Calculations on Mg₅AgSn₄ (P4/mmm, no. 123) with GGA-PBEsol yield an incompressibility of 48 GPa.